Calculated properties

At the rev-vdW-DF2 level, W(CO)₆ adsorbed on the bare (110) facet of Ta (molecular adsorbate, areal density 0.81 nm⁻²) (remark: at best metastable, as a reacted form is lower in r2SCAN+rVV10) shows a shortest W-Ta bond length between adsorbate and surface of 2.81 Å.